Relaxed structures from a DFT study of C on N's site next to a vacancy of N in BN (F-43m)

They can include metastable forms, forms that only their symmetry keeps from distorting, and reference structures, such as a clean host or a free molecule. Many lattices were held, and may come from another functional. Learned potentials proposed many of the starting structures, and made any amorphous part.

A supercell with the defect (48 B, 1 C and 46 N atoms, charge +1, net moment 1 μB), relaxed in r2SCAN:
95
Lattice="7.2196 -3.6098 3.6098 7.2196 -1.8049 -5.4147 0 9.0245 -1.8049" pbc="T T T"
N 6.32 6.317 -6.312
B 7.213 -1.804 -5.4
B 7.218 1.806 -5.414
B 9.026 3.605 -5.408
B 7.225 5.416 -5.416
B 5.414 7.22 -5.407
N 8.123 -0.901 -4.514
N 6.316 0.907 -4.507
N 9.929 0.906 -4.514
N 8.117 2.709 -4.505
N 11.737 2.701 -4.493
N 6.321 4.511 -4.516
N 9.917 4.512 -4.495
N 4.517 6.314 -4.506
B 10.839 -3.612 -3.603
B 9.031 -1.8 -3.62
B 7.219 0.003 -3.61
B 10.83 0.004 -3.615
B 5.397 1.791 -3.628
B 9.02 1.807 -3.607
B 12.635 1.812 -3.594
B 7.211 3.616 -3.619
B 10.806 3.622 -3.583
B 5.423 5.409 -3.617
B 9.038 5.43 -3.629
B 3.616 7.217 -3.6
N 8.131 -2.703 -2.717
N 11.734 -2.694 -2.696
N 6.319 -0.899 -2.711
N 9.929 -0.897 -2.713
N 13.54 -0.898 -2.708
N 4.509 0.905 -2.712
N 8.119 0.909 -2.705
N 11.736 0.904 -2.707
N 6.313 2.717 -2.697
N 9.918 2.71 -2.694
N 4.52 4.492 -2.716
N 8.107 4.513 -2.694
N 2.704 6.31 -2.715
N 6.337 6.312 -2.722
B 5.284 3.486 -1.936
B 7.338 5.544 -1.94
B 12.62 -3.588 -1.786
B 7.233 -1.789 -1.83
B 10.831 -1.799 -1.816
B 5.41 -0.002 -1.805
B 9.025 0.004 -1.813
B 12.635 0.002 -1.81
B 3.588 1.787 -1.819
B 7.21 1.798 -1.799
B 10.832 1.807 -1.8
B 1.798 3.604 -1.796
B 9.025 3.617 -1.793
B 3.608 5.405 -1.791
B 1.832 7.204 -1.788
N 11.727 -4.508 -0.893
N 9.926 -2.704 -0.905
N 4.52 -0.893 -0.915
N 8.126 -0.898 -0.909
N 11.73 -0.904 -0.909
N 2.702 0.901 -0.909
N 6.318 0.905 -0.904
N 9.928 0.904 -0.904
N 0.895 2.7 -0.903
N 4.523 2.722 -0.904
N 8.107 2.717 -0.9
N 2.694 4.496 -0.899
N 9.924 4.512 -0.901
N 0.91 6.316 -0.9
C 4.544 6.287 -0.921
B 10.823 -3.61 0.002
B 5.42 -1.8 0.007
B 9.033 -1.788 -0.019
B 3.616 -0.006 -0.006
B 7.221 0.002 0.004
B 10.819 -0.013 -0.021
B 1.8 1.806 -0.001
B 5.419 1.799 -0.006
B 9.043 1.791 0.015
B 3.598 3.623 0
B 7.336 3.491 0.12
B 5.267 5.559 0.16
N 8.102 -2.721 0.9
N 2.709 -0.898 0.897
N 6.332 -0.888 0.9
N 9.922 -0.908 0.898
N 4.517 0.909 0.896
N 8.128 0.903 0.904
N 6.319 2.72 0.894
N 8.11 4.513 0.892
B 9.024 -3.617 1.798
B 7.2 -1.797 1.803
B 5.417 0.001 1.801
B 7.236 1.789 1.823
N 6.321 -2.715 2.724

A supercell with the defect (48 B, 1 C and 46 N atoms, charge +1, net moment 1 μB), relaxed in HSE06:
95
Lattice="7.2196 -3.6098 3.6098 7.2196 -1.8049 -5.4147 0 9.0245 -1.8049" pbc="T T T"
N 6.32 6.317 -6.311
B 7.214 -1.804 -5.399
B 7.218 1.806 -5.414
B 9.026 3.606 -5.409
B 7.225 5.416 -5.416
B 5.414 7.22 -5.408
N 8.123 -0.901 -4.514
N 6.316 0.907 -4.508
N 9.928 0.906 -4.514
N 8.117 2.709 -4.505
N 11.735 2.7 -4.492
N 6.321 4.511 -4.516
N 9.917 4.512 -4.496
N 4.517 6.314 -4.507
B 10.837 -3.61 -3.601
B 9.031 -1.8 -3.62
B 7.219 0.003 -3.61
B 10.83 0.004 -3.615
B 5.398 1.791 -3.629
B 9.02 1.808 -3.608
B 12.635 1.811 -3.593
B 7.211 3.616 -3.619
B 10.806 3.621 -3.584
B 5.422 5.409 -3.617
B 9.038 5.429 -3.629
B 3.616 7.217 -3.6
N 8.131 -2.703 -2.717
N 11.734 -2.694 -2.696
N 6.319 -0.898 -2.711
N 9.929 -0.897 -2.713
N 13.539 -0.899 -2.708
N 4.509 0.905 -2.712
N 8.119 0.909 -2.705
N 11.735 0.904 -2.707
N 6.312 2.716 -2.699
N 9.918 2.71 -2.694
N 4.518 4.492 -2.718
N 8.108 4.514 -2.696
N 2.704 6.309 -2.716
N 6.337 6.314 -2.724
B 5.278 3.481 -1.942
B 7.344 5.551 -1.945
B 12.621 -3.589 -1.786
B 7.233 -1.788 -1.831
B 10.831 -1.799 -1.815
B 5.41 -0.001 -1.806
B 9.025 0.004 -1.813
B 12.635 0.002 -1.81
B 3.588 1.787 -1.818
B 7.21 1.798 -1.799
B 10.832 1.807 -1.801
B 1.797 3.604 -1.797
B 9.025 3.617 -1.793
B 3.606 5.404 -1.794
B 1.832 7.205 -1.788
N 11.727 -4.508 -0.893
N 9.926 -2.704 -0.905
N 4.52 -0.893 -0.915
N 8.126 -0.897 -0.909
N 11.73 -0.904 -0.909
N 2.701 0.9 -0.908
N 6.318 0.905 -0.904
N 9.928 0.903 -0.905
N 0.895 2.7 -0.903
N 4.522 2.721 -0.904
N 8.108 2.716 -0.9
N 2.693 4.496 -0.9
N 9.924 4.512 -0.901
N 0.909 6.316 -0.9
C 4.544 6.288 -0.922
B 10.823 -3.609 0.002
B 5.422 -1.797 0.005
B 9.033 -1.789 -0.018
B 3.616 -0.006 -0.005
B 7.222 0.003 0.003
B 10.818 -0.013 -0.022
B 1.8 1.806 -0.001
B 5.419 1.798 -0.006
B 9.042 1.791 0.014
B 3.598 3.623 0
B 7.342 3.486 0.126
B 5.264 5.562 0.165
N 8.104 -2.72 0.9
N 2.709 -0.897 0.899
N 6.332 -0.888 0.9
N 9.922 -0.908 0.898
N 4.516 0.909 0.896
N 8.128 0.903 0.904
N 6.319 2.719 0.895
N 8.111 4.512 0.894
B 9.025 -3.617 1.799
B 7.2 -1.797 1.803
B 5.416 0.001 1.801
B 7.235 1.789 1.823
N 6.321 -2.714 2.725

A supercell with the defect (48 B, 1 C and 46 N atoms, charge +1, net moment 1 μB), relaxed in PBEsol:
95
Lattice="7.2196 -3.6098 3.6098 7.2196 -1.8049 -5.4147 0 9.0245 -1.8049" pbc="T T T"
N 6.32 6.317 -6.311
B 7.215 -1.804 -5.399
B 7.218 1.806 -5.415
B 9.026 3.605 -5.41
B 7.224 5.416 -5.416
B 5.413 7.221 -5.408
N 8.124 -0.901 -4.513
N 6.317 0.907 -4.508
N 9.928 0.906 -4.513
N 8.117 2.709 -4.506
N 11.736 2.698 -4.492
N 6.321 4.511 -4.516
N 9.918 4.511 -4.497
N 4.516 6.315 -4.508
B 10.838 -3.612 -3.6
B 9.031 -1.801 -3.619
B 7.22 0.003 -3.61
B 10.83 0.003 -3.614
B 5.398 1.793 -3.627
B 9.02 1.808 -3.608
B 12.634 1.81 -3.593
B 7.211 3.615 -3.619
B 10.808 3.621 -3.585
B 5.421 5.41 -3.617
B 9.037 5.429 -3.627
B 3.615 7.218 -3.601
N 8.131 -2.704 -2.716
N 11.734 -2.696 -2.697
N 6.319 -0.898 -2.711
N 9.929 -0.898 -2.713
N 13.539 -0.899 -2.708
N 4.51 0.906 -2.712
N 8.119 0.909 -2.705
N 11.735 0.904 -2.707
N 6.314 2.718 -2.698
N 9.918 2.71 -2.695
N 4.518 4.495 -2.718
N 8.107 4.512 -2.695
N 2.703 6.31 -2.717
N 6.334 6.315 -2.724
B 5.285 3.49 -1.935
B 7.334 5.544 -1.938
B 12.621 -3.59 -1.787
B 7.233 -1.789 -1.83
B 10.83 -1.799 -1.814
B 5.411 0 -1.807
B 9.024 0.004 -1.813
B 12.634 0.002 -1.81
B 3.59 1.789 -1.818
B 7.211 1.798 -1.8
B 10.831 1.807 -1.801
B 1.797 3.604 -1.797
B 9.025 3.617 -1.794
B 3.604 5.403 -1.797
B 1.83 7.205 -1.789
N 11.728 -4.508 -0.894
N 9.926 -2.705 -0.905
N 4.52 -0.892 -0.916
N 8.126 -0.898 -0.909
N 11.731 -0.904 -0.909
N 2.703 0.901 -0.908
N 6.318 0.906 -0.904
N 9.927 0.904 -0.905
N 0.895 2.7 -0.903
N 4.523 2.723 -0.902
N 8.107 2.717 -0.902
N 2.693 4.496 -0.901
N 9.924 4.513 -0.901
N 0.909 6.316 -0.901
C 4.546 6.285 -0.926
B 10.824 -3.609 0.002
B 5.422 -1.796 0.002
B 9.031 -1.79 -0.017
B 3.616 -0.006 -0.005
B 7.221 0.003 0.003
B 10.818 -0.013 -0.021
B 1.801 1.807 -0.001
B 5.418 1.799 -0.005
B 9.04 1.792 0.013
B 3.598 3.623 0.001
B 7.338 3.491 0.122
B 5.272 5.554 0.156
N 8.103 -2.72 0.902
N 2.711 -0.899 0.898
N 6.332 -0.888 0.9
N 9.922 -0.907 0.899
N 4.516 0.908 0.896
N 8.127 0.904 0.903
N 6.317 2.72 0.895
N 8.111 4.515 0.894
B 9.025 -3.616 1.799
B 7.2 -1.797 1.803
B 5.416 0 1.8
B 7.234 1.79 1.822
N 6.323 -2.714 2.724

A supercell with the defect (48 B, 1 C and 46 N atoms, charge +1, net moment 1 μB), relaxed in RPBE:
95
Lattice="7.2196 -3.6098 3.6098 7.2196 -1.8049 -5.4147 0 9.0245 -1.8049" pbc="T T T"
N 6.32 6.317 -6.312
B 7.214 -1.804 -5.4
B 7.218 1.806 -5.415
B 9.026 3.605 -5.409
B 7.224 5.415 -5.416
B 5.414 7.22 -5.408
N 8.124 -0.901 -4.513
N 6.317 0.907 -4.508
N 9.928 0.906 -4.514
N 8.117 2.709 -4.506
N 11.737 2.698 -4.494
N 6.321 4.511 -4.516
N 9.918 4.511 -4.497
N 4.517 6.314 -4.507
B 10.84 -3.614 -3.602
B 9.031 -1.801 -3.619
B 7.22 0.002 -3.61
B 10.83 0.003 -3.614
B 5.398 1.793 -3.627
B 9.02 1.807 -3.608
B 12.634 1.811 -3.593
B 7.211 3.615 -3.619
B 10.808 3.621 -3.586
B 5.421 5.41 -3.617
B 9.036 5.428 -3.627
B 3.616 7.218 -3.601
N 8.13 -2.704 -2.716
N 11.734 -2.696 -2.697
N 6.319 -0.899 -2.71
N 9.929 -0.898 -2.713
N 13.539 -0.898 -2.709
N 4.51 0.906 -2.711
N 8.119 0.909 -2.705
N 11.735 0.904 -2.707
N 6.315 2.719 -2.696
N 9.919 2.71 -2.696
N 4.519 4.496 -2.716
N 8.106 4.512 -2.694
N 2.703 6.311 -2.716
N 6.333 6.312 -2.721
B 5.288 3.492 -1.932
B 7.332 5.541 -1.935
B 12.621 -3.591 -1.788
B 7.233 -1.791 -1.828
B 10.83 -1.8 -1.814
B 5.411 -0.001 -1.806
B 9.024 0.004 -1.812
B 12.634 0.002 -1.81
B 3.591 1.79 -1.818
B 7.211 1.798 -1.8
B 10.831 1.807 -1.801
B 1.797 3.604 -1.797
B 9.025 3.617 -1.794
B 3.605 5.405 -1.795
B 1.83 7.205 -1.79
N 11.728 -4.509 -0.894
N 9.925 -2.705 -0.904
N 4.52 -0.893 -0.915
N 8.125 -0.899 -0.908
N 11.731 -0.903 -0.908
N 2.703 0.902 -0.908
N 6.318 0.906 -0.904
N 9.927 0.904 -0.905
N 0.895 2.7 -0.903
N 4.524 2.724 -0.901
N 8.106 2.718 -0.903
N 2.693 4.497 -0.901
N 9.925 4.513 -0.901
N 0.909 6.316 -0.901
C 4.546 6.285 -0.925
B 10.824 -3.609 0.002
B 5.421 -1.798 0.005
B 9.031 -1.791 -0.017
B 3.616 -0.006 -0.005
B 7.221 0.003 0.003
B 10.819 -0.013 -0.02
B 1.801 1.807 -0.001
B 5.418 1.799 -0.005
B 9.04 1.793 0.013
B 3.599 3.623 0.001
B 7.334 3.495 0.118
B 5.273 5.554 0.154
N 8.101 -2.722 0.902
N 2.71 -0.899 0.898
N 6.331 -0.888 0.9
N 9.922 -0.908 0.899
N 4.516 0.909 0.896
N 8.127 0.904 0.903
N 6.316 2.721 0.893
N 8.11 4.515 0.892
B 9.025 -3.616 1.799
B 7.2 -1.797 1.803
B 5.416 0 1.8
B 7.234 1.791 1.821
N 6.323 -2.716 2.723
